formula & case & theory & remark & indium-115 quadrupolar coupling C_Q [MHz] & electric-field-gradient (EFG) asymmetry η \\
\hline
amorphous form of InGaZnO$_{4}$ & In atom (with a share of the trapped electrons; neighbours O at 2.14, 2.20, 2.30 and 2.36 Å; nearest metal In at 2.93 Å; 2.85 Å from the defect) at interstitial H (charge -1; as a hydroxyl; nearest metals Ga at 2.5 Å, In at 2.7 Å, In at 2.9 Å, In at 2.9 Å and Zn at 3.0 Å) & DFT-r2SCAN & such values missed their lab check, which had only other elements; a learned potential made the glass; it may ionize in a larger cell; metals trap two of the electrons, and in HSE06 such forms are almost never as stable as charge +1; includes a lasting rearrangement of the glass & 150 & 0.57 \\